Computed values

GGA-PBEsol predicts that tetragonal Al2As7Ga2In3 in I-4m2, tetragonal has a θD from the mean sound velocity of 292.6 K.

GGA-PBEsol predicts that orthorhombic In2SSe2 in Imm2, orthorhombic has a θD from the mean sound velocity of 176.8 K.

DFT-LDA predicts that orthorhombic Cl4CsKPd in Pmmm, orthorhombic has a θD from the mean sound velocity of 191.2 K.

HSE gives tetragonal ordered Mg0.5Zn0.5Y in P4/mmm, tetragonal a θD from the mean sound velocity of 256.2 K.

r²SCAN predicts that monoclinic AlNbO4 has a θD from the mean sound velocity of 643.0 K.

SOGGA predicts that tetragonal AgCuZr2 in P4/mmm, tetragonal has a θD from the mean sound velocity of 298.2 K.

GGA-PBEsol gives Co4GaAl3 in Pmmm a θD from the mean sound velocity of 590.0 K.

GGA-PBEsol gives rhombohedral CaLiPdZn in R3m, rhombohedral a θD from the mean sound velocity of 241.8 K.

SevenNet-0+D3(BJ) (machine-learned potential) gives monoclinic GaO4Ta in C2/m, monoclinic a θD from the mean sound velocity of 421.6 K.

r²SCAN predicts that rhombohedral BiI6InRb2 in R3, rhombohedral has a θD from the mean sound velocity of 91.19 K.

WC gives tetragonal CdCs2H4 in I4/mmm, tetragonal a θD from the mean sound velocity of 196.6 K.

DFT-LDA predicts that monoclinic KPb2RbS3 in Cm, monoclinic has a θD from the mean sound velocity of 154.4 K.

WC gives CuAu-ordered CuInS2 a θD from the mean sound velocity of 282.4 K. Measurements on CuInS2 (I-42d) find a Debye temperature of 273 K (T -> 0 K).

GGA-PBEsol predicts that monoclinic GeHfO3 in P2_1/m, monoclinic has a θD from the mean sound velocity of 365.8 K.

HSE predicts that Y2PtZn in P4/mmm has a θD from the mean sound velocity of 258.5 K.

GGA-PBEsol gives tetragonal CaNi2Y in P4/mmm, tetragonal a θD from the mean sound velocity of 303.2 K.